First-principles data

compound  system  method  remark  closest-contact distance between adsorbate F and surface N atoms not bonded to each other [Å]  largest change in fluorine-fluorine bond length on adsorption [Å]
F2 on suspended monolayer hexagonal BN  coverage 0.74 per nm², intact  r2SCAN+rVV10  at best metastable, as a reacted form is lower in r2SCAN+rVV10  2.21  0.114